At the r2SCAN+rVV10 shifted to the HSE06 gap level, Ir(SH)S (No. 11) shows a n(589 nm) for E ⊥ bc of 2.79, an index of refraction along b at a wavelength of 589 nm of 3.10 and a refractive index n in the crystallographic c direction at λ = 589 nm of 3.11.
At the r2SCAN+U shifted to the HSE06 gap level, CoAl$_{2}$TeO$_{8}$ (No. 65) shows an a-axis refractive index at 589 nm of 3.40, an index of refraction along b at a wavelength of 589 nm of 2.17 and a refractive index n in the crystallographic c direction at λ = 589 nm of 2.33.
At the r2SCAN shifted to the HSE06 gap level, NaSbTeO$_{6}$ (No. 163) shows an ordinary refractive index at 589 nm of 1.83 and a refractive index n in the crystallographic c direction at λ = 589 nm of 1.75.
According to r2SCAN+rVV10 shifted to the HSE06 gap, Gd$_{4}$OsBr$_{4}$ (No. 15) has a real part of the refractive index at 589 nm with the electric field 39° off the a axis of 2.99, an index of refraction along b at a wavelength of 589 nm of 3.11 and a refractive index at 40° from [001] at a wavelength of 589 nm of 3.23.